DFT results

* InSbSe in Pm: rVV10 formation energy -0.28 eV per atom
* Yb3AgHg2Ge3 in Amm2: PBEsol formation energy -0.58 eV per atom
* CaZn3Ta4N4O8 in P-42m: HSE06 formation energy -1.72 eV per atom
* ZrV3C4 in R-3m: HSE06 (remark: doubtful: it includes the strain energy of another functional's geometry) formation energy -0.58 eV per atom